Computed values

| formula | system | theory | remark | result |
|---|---|---|---|---|
| N-decorated O vacancy near the interface of amorphous SiO$_2$ on amorphous InGaZnO$_4$ | 1.3 Å deep in a-InGaZnO$_4$, measured from interface 1 | HISS | one site in one model; a metastable level in HSE06; the glass itself may hold the carrier; the passivant doesn't stay bonded at the defect; includes a wider rearrangement of the stack; an unsure charge correction; the same calculation in HSE06 missed its lab check | (+4/+3) charge transition level above the VBM of amorphous InGaZnO$_4$ 3.35 eV |
| N_O point defect close to the interface of amorphous Al$_2$O$_3$ on amorphous InGaZnO$_4$ | a-InGaZnO$_4$ side, 1.8 Å from interface 2, local coordination 2 In + 2 Zn | HISS | one site in one model; a metastable level in HSE06; includes a wider rearrangement of the stack; not converged with the cell's size; the same calculation in HSE06 missed its lab check | (+2/+1) charge transition level above the VBM of amorphous InGaZnO$_4$ 2.07 eV |
| an O vacancy with added Cl near the interface of amorphous HfO2 on amorphous InGaZnO4 | 5.7 Å into the amorphous HfO2 from interface 1 | TASK | one site in one model; the passivant doesn't stay bonded at the defect; includes a wider rearrangement of the stack; its depth differs with its charge; the same calculation in HSE06 missed its lab check | (+3/+1) charge transition level above the VBM of amorphous InGaZnO$_4$ 0.61 eV |